DFT results

- monoclinic PaAg$_{2}$Na$_{2}$Te$_{4}$ (C2/m, monoclinic): r2SCAN+rVV10 electron density of states mass 2.5 m_e, effective density of conduction states at 300 K 1e+20 per cm³, distance to the next conduction band of its spin 0.18 eV, hole density of states mass 19 m_e, effective density of valence states at 300 K 2.2e+21 per cm³, distance to the next valence band of its spin 0.28 eV
- La2Ce2O5Se2 (I4/mmm): r2SCAN electron density of states mass 39 m_e, effective density of conduction states at 300 K 6.1e+21 per cm³, distance to the next conduction band 0.00 eV, hole mass 0.83 m_e, hole density of states mass 2.5 m_e, effective density of valence states at 300 K 9.9e+19 per cm³
- Ba(O2)F (Cm): r2SCAN electron density of states mass 2.6 m_e, effective density of conduction states at 300 K 1.1e+20 per cm³, distance to the next conduction band of its spin 4.96 eV, distance to the conduction bottom of the other spin 4.32 eV, hole mass 4.2 m_e, hole density of states mass 6.7 m_e
- trigonal Ra$_{2}$NH (P$\bar{3}$m1, trigonal): r2SCAN+rVV10 electron density of states mass 0.25 m_e, effective density of conduction states at 300 K 3.2e+18 per cm³, distance to the next conduction band 1.97 eV, hole mass 1.5 m_e, hole density of states mass 2.7 m_e, effective density of valence states at 300 K 1.1e+20 per cm³